Computed values

[PET-MAD-S 1.6 (machine-learned potential)] Zn₃HgS₃Te (#160): K0 = 60 GPa
[HSE06] HgPtBa₂N (#123): K0 = 57 GPa